Simulation summary

Compound; Space group; Case; Theory; Remark; Result
antipolar orthorhombic (Pbca) ZrO2 with Ga on 3.12% of the cation sites and Ta on 3.12% of the cation sites; -; stress-free, one quasi-random Zr30GaTaO64 cell; DFT (r2SCAN); not checked against measurements; "smallest of the three pseudocubic lattice parameters 5.035 angstrom; median of the three pseudocubic lattice parameters 5.087 angstrom; pseudocubic long-axis length 5.253 angstrom"
bare (111)-oriented copper surface; -; ordered monolayer of the thiol C8H18S (R-SH → RS* + ½ H2, R = octyl), areal density 4.55 nm⁻², 1-molecule supercell; BEEF-vdW on rev-vdW-DF2 geometries; "this kind of calculation missed its lab check; without the metal adatoms that real thiolates bind; such changes were mostly too negative"; WF shift vs. uncoated substrate -0.90 eV
solid Sn(StBu)4; -; molecular solid crystallizing in P-421c, primitive cell containing 2 formula units; PBE0-D4//rev-vdW-DF2; "the same calculation in rev-vdW-DF2 missed its lab check on differences between like compounds; melting and decomposition are ignored; this method overstates metal-organics' vapor pressures, on average over tenfold"; "log₁₀[p_vap(25 °C)/Pa] -2.5; log₁₀[p_vap(150 °C)/Pa] 3.4; log₁₀[p_vap(200 °C)/Pa] 4.8; log₁₀[p_vap(250 °C)/Pa] 6.0; sublimation temperature T_sub at a vapour pressure of 1 mmHg 388 K"
amorphous HfO2 with 6.7 OH per nm²; -; "reaction HfCl4 → HfCl3* + Cl* at a full inhibitor layer of benzenethiol (bound by PhSH + OH* → C6H5S* + H2O; 4.2 per nm²), less one molecule per cell,, 1.19 nm² cell, gas at 10 Pa"; transition-state theory on r2SCAN+rVV10; "not checked against measurements; one patch of a glass that a learned potential made; the product can fall back, so it assumes a further step that takes 1 s; the top may be a constrained point on the way into the layer; with estimated vibrations"; "log10(net TOF / s⁻¹) at 150 °C, without competing reactions -8.4; log10(net TOF / s⁻¹) at 250 °C, without competing reactions -9.0; log10(net TOF / s⁻¹) at 350 °C, without competing reactions -9.7"
HfCl4 + SiH2I2 → HfCl3I + SiH2ClI (gas-phase ligand exchange); -; -; PBE0-D3(BJ)//ωB97X-D3(BJ); not checked against measurements; reaction enthalpy ΔH_r (298 K) 4.0 kJ/mol
MoSe2 (2H polytype, P63/mmc) containing 6.7×10²⁰ Nb atoms per cm³ on 4.17% of its Mo lattice sites; -; ordered uncharged dopants in a bulk layered crystal, r2SCAN+rVV10-optimized lattice of the undoped material, spin-orbit effects ignored; HSE06 on r2SCAN+rVV10 geometries; not checked against measurements; "E_V(doped) − E_V(undoped) with the host cores aligned 0.103 eV; band-unfolding weight of the VBM state 97 %; Nb-projected weight of the valence-band edge 3.0 %; energy shift of the bottom of the conduction band on doping, with the cores of the host atoms lined up 0.036 eV; unfolded spectral weight of the conduction band minimum 98 %; proportion of the CBM wavefunction residing on Nb 0.6 %"
amorphous In-Ga-Zn oxide (In:Ga:Zn = 5:1:6); -; "In atom (bonded to 5 O; 3.29 Å from the defect) at an O vacancy holding one H (charge +1; as H on metal; the missing O was bonded to 3 In; nearest metals In at 2.1 Å, In at 2.3 Å, In at 2.6 Å, In at 2.9 Å and In at 3.3 Å)"; HSE06 on r2SCAN geometries; "such values missed their lab check, which had only other elements; a learned potential made the glass"; quadrupole coupling constant C_Q of ¹¹⁵In -132 MHz
hydrogenated amorphous silicon carbonitride (SiCN:H) with 21% H (modelled as Si46N32C26H28); -; reaction Si-C + H2O → Si-OH + H-C of one molecule with one Si-C bond, at one 2.08 Å bond picked as typical, with the attacked Si bonded to 1 H, 1 N and 2 C, and the leaving C to 1 H and 3 Si at angles of 93°, 120° and 138° to the bond; r2SCAN+rVV10; "this method missed its lab check on reaction energies; the glass is a bond-switching model; other bonds change too; this glass's gap and easiest reactions may be those of defects"; "reaction Gibbs energy at 25 °C and 1 bar partial pressure of each gas -0.50 eV; reaction Gibbs energy at 400 °C and 1 bar partial pressure of each gas 0.16 eV; reaction Gibbs energy at 900 °C and 1 bar partial pressure of each gas 1.02 eV"
aqueous cleavage of the Si-O bond of SiF3-OSO2OH (a cluster model of SiO2 in sulfuric acid) by water; -; neat H₂O, associative path, 3 added explicit H₂O; ωB97M-V/SMD//B3LYP-D4; this method missed its lab check; "electronic energy change on forming the reactant complex from the isolated reactants -106.3 kJ/mol; relative electronic energy of TS1 (Si–O bond forming, separated reactants = 0) -94.4 kJ/mol; electronic energy of formation of the first intermediate (adduct) from the isolated reactants -122.1 kJ/mol; TS2 electronic energy (H transfer, vs. free reactants) -101.7 kJ/mol; relative electronic energy of the second intermediate (adduct, separated reactants set to zero) -134.3 kJ/mol; relative electronic energy of TS3 (Si-O scission, separated reactants set to zero) -117.0 kJ/mol"
rock salt GaN with Zn on 12.5% of the cation sites and Mo on 4.17% of the cation sites; -; stress-free, one quasi-random Ga40Zn6Mo2N48 cell; r2SCAN+rVV10; -; "average Bader charge of Ga 1.75 e; average Bader charge of Zn 1.22 e; average Bader charge of Mo 2.31 e; average Bader charge of N -1.71 e"
wurtzite GaN; P63mc, hexagonal; iron-nitrogen pair (Fe_Ga–N_i), charge -1, Cs symmetry, atom: the defect's N, with 1 N, 2 Ga and 1 Fe as neighbours; DFT (r2SCAN); -; "largest principal self-force constant with all other atoms frozen 42.3 eV/Å²; on-site force constant along the intermediate principal axis (all other atoms fixed) 15.4 eV/Å²; minimum principal value of the onsite force-constant tensor Φ_ii (all other atoms clamped) 11.5 eV/Å²"
formation of SiH(CH2)(CH3)2 and H2O from SiH(CH3)3 and OH via gas-phase abstraction; -; -; transition-state theory with Eckart tunneling on ωB97M-V//ωB97X-D3(BJ); -; "log10(k_∞/k_coll) at 100 °C -3.6; log10(k_∞/k_coll) at 200 °C -3.6; log10(k_∞/k_coll) at 300 °C -3.5; log10(k_∞/k_coll) at 400 °C -3.5"
(101)-oriented α-cristobalite SiO2 capped with 4.9 Cl atoms per nm² of surface; -; HfCl4 adsorbed, slab cell with a surface area of 1.63 nm²; optB88-vdW//r2SCAN+rVV10; not checked against measurements; non-dissociative adsorption energy (negative if bound) -0.48 eV
monoclinic Al3N4Y; Cm, monoclinic; carbon at the yttrium position (CY), ordered alloy; hybrid DFT (HSE06); -; "minimum C–N interatomic distance in charge state +1 1.39 angstrom; displacement of C from the lattice site in charge state +1 0.78 angstrom; minimum C–N interatomic distance in charge state -1 1.35 angstrom; displacement of C from the lattice site in charge state -1 1.32 angstrom"
amorphous In-Zn oxide (In:Zn = 1:3); -; "O atom (neighbours Zn at 1.95 Å (which has 4 O), Zn at 2.13 Å (4 O), In at 2.18 Å (5 O), In at 2.30 Å (6 O); 2.21 Å from the defect) at an O vacancy (charge +2; the missing O was bonded to 1 In and 4 Zn; nearest metals Zn at 2.0 Å, Zn at 2.0 Å, In at 2.3 Å, Zn at 2.8 Å and Zn at 2.9 Å), 1 eV broadening, energy scale calibrated to ZnO's measured peak"; r2SCAN with a full core hole; "not checked against measurements; a learned potential made the glass"; "O K-edge absorption cross section at the 1st of 3 peaks 1.23 Mb; absolute height of the 2nd of 3 peaks in the oxygen K-edge absorption spectrum 0.83 Mb; σ_peak (O K-edge XAS, peak 3 of 3) 0.41 Mb"
an isolated pair of neutral Y and Ir atoms; -; lowest electronic state found, the interaction energy over the bare nuclei's repulsion; scalar-relativistic r2SCAN; "not checked against measurements; lacks spin-orbit coupling, which matters here"; "Coulomb screening function at an internuclear distance of 1.1 Å 0.00351; Coulomb screening function at an internuclear distance of 1.2 Å 0.00231; Coulomb screening function at an internuclear distance of 1.3 Å 0.00147; Coulomb screening function at an internuclear distance of 1.4 Å 0.000889; Coulomb screening function at an internuclear distance of 1.5 Å 0.000484; Coulomb screening function at an internuclear distance of 1.6 Å 0.000205"
pristine (100) surface of TiN; -; "reaction Mo(NtBu)2(NMe2)2 → Mo(NtBu)2(NMe2)* + NMe2* (Mo(NtBu)2(NMe2)2 = bis(tert-butylimido)bis(dimethylamido)molybdenum) at a full inhibitor layer of pyridine (bound by pyridine → C5H4N* + ½ H2; 4.5 per nm²), 1.78 nm² surface unit cell, gas-phase pressure of 10 Pa"; transition-state theory on rev-vdW-DF2//r2SCAN+rVV10; "not checked against measurements; a structure isn't fully relaxed; from a constrained structure, not a true saddle; with estimated vibrations"; "Arrhenius activation energy referenced to the adsorbed state at 250 °C 4.17 eV; log10 of the rate constant from the adsorbed state in s⁻¹ at 250 °C -31.6; log10 of the reaction probability per impingement at T = 250 °C -46.6"
amorphous In-Ga-Zn-O (In:Ga:Zn = 1:1:4); -; "O atom (bonded to 2 Ga and 1 Zn; 2.91 Å from the defect) at an O vacancy (charge 0; the missing O was bonded to 1 Ga and 2 Zn; nearest metals Ga at 1.5 Å, Zn at 1.7 Å, Zn at 1.7 Å, Zn at 3.4 Å and Zn at 3.4 Å)"; DFT (r2SCAN); "such values missed their lab check; a learned potential made the glass"; "C_Q (e²qQ/h) of ¹⁷O 4.47 MHz; electric field gradient asymmetry parameter 0.15"
gas-phase reaction InMe2(nBu) → InHMe2 + C4H8; -; C4H8: 1-butene; ωB97M(2)//PBE0-D3(BJ); not checked against measurements; single-step enthalpy barrier at 298 K 141.7 kJ/mol
clean Si(001)-(2×1) with rebonded SB steps; -; reaction GeH4(g) → GeH3* + H* (dissociative adsorption) at two neighbouring rebonded atoms at a step's foot (bare Si and bare Si), lateral cell area of 4.73 nm²; RPBE//r2SCAN+rVV10; "r2SCAN+rVV10 missed its lab check on barriers; a structure isn't fully relaxed; its electronic state is in doubt; the steps were kept buckled, though a level form with spins is lower in some methods"; reverse activation barrier E_a(rev) 1.98 eV
hydroxylated wurtzite ZnO(0001), with 5.6 bridging OH per nm²; -; "surface Zn atom (bonded to 3 O, and to Cl of the adsorbate; 1.3 Å below the adsorbate-free surface's top heavy atom) beside reacted SiMe3Cl (split into C3H9Si (on O) and Cl (on Zn)), coverage 0.92 per nm²"; r2SCAN+rVV10; "the slab has an unscreened polarization field; other products may be lower"; "min. Zn-O bond distance 1.94 angstrom; longest Zn-O bond distance 1.95 angstrom; bond length between surface Zn and adsorbate Cl 2.40 angstrom"
hexagonal Ru; P63/mmc, hexagonal; tensile axis [2-1-10], superimposed isotropic tension held at 2 GPa, remaining stresses relaxed, with the hydrostatically expanded crystal as the stress and strain reference; DFT (r2SCAN); not checked against measurements; "ideal tensile strength (ITS, first local maximum in true stress) 30.2 GPa; engineering strain at the peak of the tensile stress–strain curve 12.5 %"
OH on Ni/Si-terminated NiSi(111); -; -; RPBE//rev-vdW-DF2; the same calculation in rev-vdW-DF2 missed its lab check; E_f (vs. H2O(g), H2(g)) -1.09 eV
aqueous conversion of [TiO(C2O4)(OH)2]²⁻ (distorted square pyramidal, singlet, ligand bound by 2 carboxyl O) to [Ti(C2O4)(OH)4]²⁻ (octahedral, singlet, ligand bound by 2 carboxyl O); -; "balanced by liquid water; ligand, in any protonation state: oxalate"; ωB97M-V/SMD//B3LYP-D4 with no outer waters; not checked against measurements; ΔG⦵ at 25 °C 12.1 kJ/mol
aqueous [TeO(HO2)3(OH)2]⁻; -; "octahedral, singlet, ligand bound by 3 O, protonated at O ×3; ligand, in any protonation state: peroxide"; ωB97M-V/SMD//B3LYP-D4 with no outer waters; -; "partial charge on Te from IAO population analysis 2.68 e; mean intrinsic atomic orbital (IAO) charge per HO2 ligand -0.54 e; mean IAO partial charge on the OH ligands -0.49 e; net charge on the oxo O atom from IAO population analysis -1.09 e; intrinsic atomic orbital (IAO) charge of the most positive hydrogen 0.423 e"
gaseous LaCl2I; -; name: dichloroiodolanthanum; ωB97M-V//ωB97X-D3(BJ); -; "La(5d) character of the attached electron's orbital at the anion's equilibrium geometry 56 %; La(6s) character of the attached electron's orbital at the anion's equilibrium geometry 39 %; added-electron orbital character not attributable to occupied free-atom shells (geometry-optimized anion) 5 %; r.m.s. radius of the attached electron's orbital in the geometry-optimised anion 2.3 angstrom"
amorphous In-Ga-Zn-O (In:Ga:Zn = 3:1:1); -; "O atom (bonded to 4 In; 3.06 Å from the defect) at an O vacancy (charge +2; the missing O was bonded to 1 In and 2 Ga; nearest metals Ga at 2.0 Å, In at 2.1 Å, Ga at 2.3 Å, Zn at 2.7 Å and In at 3.4 Å)"; DFT (r2SCAN); "such values missed their lab check; a learned potential made the glass"; "C_Q (e²qQ/h) of ¹⁷O 1.80 MHz; electric field gradient asymmetry parameter 0.65"
amorphous In-Ga-Zn-O (In:Ga:Zn = 2:2:1); -; "In atom (bonded to 6 O; 2.99 Å from the defect) at interstitial H (charge -1; as H on metal; nearest metals Ga at 1.8 Å, In at 2.0 Å, In at 2.7 Å, In at 3.0 Å and Ga at 3.0 Å)"; LAK on r2SCAN geometries; "such values missed their lab check, which had only other elements; a learned potential made the glass; usually not the lowest form at this charge"; quadrupole coupling constant C_Q of ¹¹⁵In -283 MHz
amorphous WO3 slab with a surface OH density of 4.1 per nm², modeling the native oxide on tungsten; -; reaction O-H* + Ru(cymene)(chd) → O-Ru(chd)(cymene·H)* (Ru(cymene)(chd) = (1,3-cyclohexadiene)(p-cymene)ruthenium), slab cell with a surface area of 1.46 nm²; HSE06-D3(BJ)//r2SCAN+rVV10; "r2SCAN+rVV10 missed its lab check on barriers; a lower path may exist; an electron probably moves on adsorption; its electronic state is in doubt; one patch of a glass that a learned potential made; the adsorbed molecule is an ion"; activation barrier from the adsorbed state 2.03 eV
Ir/1H-MoS2 free-standing monolayer with a four-S vacancy cluster made of two adjacent empty columns (one Ir atom); -; -; HSE06+rVV10 on r2SCAN+rVV10 geometries; the same calculation in r2SCAN+rVV10 missed its lab check; "binding energy at the most stable site, relative to the free atom (positive = bound) 6.02 eV; transition-state energy for penetration relative to the free atom -5.21 eV; most favourable site energy, adatom on the perfect sheet taken as zero -2.99 eV; transition-state energy of through-layer migration, adatom on the pristine layer as reference -2.18 eV"
Ca-Zr co-doped wurtzite AlN with 8.33% Ca and 8.33% Zr on the cation sites; -; (0001) film, equibiaxial strain +2%, one SQS realization, cell contents Al40Ca4Zr4N48; r2SCAN+rVV10; -; "mean Born effective charge of aluminum at right angles to the c axis 2.59 e; mean Born dynamical charge of Al along [0001] or [001] (c axis) 2.75 e; mean Born effective charge of calcium at right angles to the c axis 2.12 e; mean Born dynamical charge of Ca along [0001] or [001] (c axis) 2.35 e; mean Born effective charge of zirconium at right angles to the c axis 3.80 e; mean Born dynamical charge of Zr along [0001] or [001] (c axis) 4.32 e"
amorphous In-Ga-Zn oxide (In:Ga:Zn = 4:2:3); -; "Zn atom (with a share of the trapped electrons; neighbours O at 1.94, 2.11 and 2.11 Å; nearest metal Ga at 2.46 Å; 4.82 Å from the defect) at interstitial H (charge -1; as a hydroxyl; nearest metals In at 2.3 Å, In at 2.5 Å, Zn at 2.5 Å, In at 2.6 Å and In at 2.8 Å)"; DFT (r2SCAN); "such values missed their lab check; a learned potential made the glass; metals trap two of the electrons, and in HSE06 such forms are almost never as stable as charge +1; the sign means little, as η is near 1"; "zinc-67 quadrupolar coupling C_Q -21.9 MHz; electric field gradient asymmetry parameter 0.91"